First-principles data

GaAs(110) with one OH on each top Ga and one H on each top As, with adsorbed BCl3, intact molecule, surface coverage 0.74 nm^-2 by RPBE-D3//r²SCAN+rVV10 (remark: not checked against measurements; the surface is metastable, as it has a lower form; at best metastable, as a reacted form is lower in r2SCAN+rVV10) -> adsorption energy (negative if bound) -1.51 eV
pristine TiN(100) surface, reaction H2O → OH* + H* (dissociative adsorption), cell cross-section 1.16 nm² parallel to the surface by r²SCAN+rVV10 (remark: this method missed its lab check on barriers; its electronic state is in doubt) -> activation barrier (from the adsorbed state) 0.40 eV, transition-state energy (relative to the separated reactants) -0.31 eV, reverse barrier 0.27 eV
a-SiO2 (4.1 OH/nm²), band of the Si-O stretch of OH bonded to Si (the 3rd highest in wavenumber of 3 such; one mode per cell) at the reacting site before the step O-H* + O-SiMe2(NMe2)* → (O)2SiMe2* + HNMe2 (earlier: SiMe2(NMe2)2 binds at O-H and loses NMe2 as HNMe2), cell covering 1.5 square nanometres by DFT (PBEsol) (remark: one small patch, and a learned potential made the glass) -> mean length of the stretching bonds 1.643 Å
ordered Ga0.125Al0.875N (space group Cm), substitutional Mn impurity at the Ga site, ordered alloy by DD-RSH-CAM -> distance from the Mn atom to its nearest neighbour, N (charge 0) 1.92 Å, displacement of the Mn atom from the lattice site (charge 0) 0.01 Å, distance from the Mn atom to its nearest neighbour, N (charge -1) 2.07 Å, displacement of the Mn atom from the lattice site (charge -1) 0.00 Å
the reaction HI* → H* + I* on Ru(0001) precovered with 2.0 CH2CHCHCH2 per nm², 1.02 nm² cell by r²SCAN+rVV10//rev-vdW-DF2 (remark: the same calculation in rev-vdW-DF2 missed its lab check on clean surfaces' barriers) -> activation barrier from the adsorbed reactant 0.12 eV, reverse activation barrier from the separately adsorbed products 2.74 eV
MgO (space group Fm-3m), Sc on Mg's site next to interstitial H, charge +1, spin 1/2, about C3v symmetry, nucleus: Mg with 1 H at 1.88 Å and 6 O at 2.04 to 2.24 Å, 1.88 Å from the atom with the most spin, mean of 3 alike by DD-PBE0 on HSE06 geometries (remark: this charge is never the stable one) -> quadrupole coupling eQVzz/h of ²⁵Mg 0.67 MHz, net spin on the atom (in its Voronoi cell) -0.003 electrons
HfC (space group Fm-3m), vacancy-assisted Ir migration, on the C sublattice, in a pair with one C vacancy by r2SCAN meta-GGA -> Bader charge of Ir (at the transition state) -1.32 e, magnetic moment of Ir (at the transition state) 0 μB, relaxation volume (at the transition state) 24.1 Å³, shortest Ir-C distance (at the transition state) 2.02 Å, shortest Ir-Hf distance (at the transition state) 2.51 Å
amorphous mixed oxide of indium, gallium and zinc in the atomic proportions 1:4:1, O atom (neighbours Ga at 1.91 Å (which has 5 O), Zn at 2.12 Å (4 O), In at 2.12 Å (5 O), In at 2.37 Å (6 O); 2.41 Å from the defect) at an O vacancy (charge +2; the missing O was bonded to 2 Ga and 1 Zn; nearest metals Ga at 1.9 Å, Zn at 2.1 Å, Ga at 2.6 Å, Ga at 3.4 Å and Ga at 3.4 Å) by r2SCAN meta-GGA (remark: such values missed their lab check; a learned potential made the glass; includes a lasting rearrangement of the glass) -> quadrupole coupling C_Q of ¹⁷O 2.57 MHz, field-gradient asymmetry η 0.46